surface reaction Ru(CH<sub>2</sub>CHCHCH<sub>2</sub>)(CO)<sub>3</sub>_ads → Ru(CO)<sub>3</sub>_ads + CH<sub>2</sub>CHCHCH<sub>2</sub>_ads on Ru(0001) with a H precoverage of 10.1 × 10¹⁴ atoms/cm², 1.59 nm² cell by harmonic transition-state theory on rev-vdW-DF2 (remark: this method missed its lab check on clean surfaces' barriers; the barrier may be too high, as the path starts above the reactants' lowest state; the search may have missed a lower arrangement of the layer; no saddle was found on the path; may be too fast, as any rise to the separated fragments isn't counted) -> common logarithm of the reaction probability per surface collision from the gas phase at 300 °C, layer blocking not included 0.0
the reaction Rh(C2H4)2(acac)* → Rh(C2H4)2* + acac* on Rh(111) precovered with 5.7 NH per nm², 1.57 nm² cell, acac: acetylacetonate by harmonic transition-state theory on RPBE//rev-vdW-DF2 (remark: the barrier may be far too high, as the path may not begin at the reactant's lowest pose; any barrier to entering the layer is left out; may be too fast, as any rise to the separated fragments isn't counted) -> common logarithm of the reaction probability per surface collision from the gas phase at 300 °C, layer blocking not included -33.6
elementary step CH<sub>3</sub>OH* → CH<sub>2</sub>OH* + H* on O-covered Mo(110) with 8.0 preadsorbed O atoms per nm², 1.12 nm² cell by harmonic transition-state theory on r²SCAN+rVV10//rev-vdW-DF2 (remark: the same calculation in rev-vdW-DF2 missed its lab check on clean surfaces' barriers; any barrier to entering the layer is left out) -> common logarithm of the reaction probability per surface collision from the gas phase at 300 °C, layer blocking not included -4.3
the reaction Ir(acac)(CO)2* → Ir(CO)2* + acac* on Ir(211) precovered with 7.7 O per nm², 1.82 nm² cell, acac: acetylacetonate by harmonic transition-state theory on optB88-vdW//rev-vdW-DF2 (remark: the same calculation in rev-vdW-DF2 missed its lab check on clean surfaces' barriers; may be too fast, as any rise to the separated fragments isn't counted) -> common logarithm of the reaction probability per surface collision from the gas phase at 300 °C, layer blocking not included -1.1